Calculated properties

Crystal	Space group	Functional	Softest optical mode frequency at q = 0 (negative if unstable) [1/cm]
KAgO	P63/mmc, No. 194	SevenNet-0 (machine-learned potential)	-60.42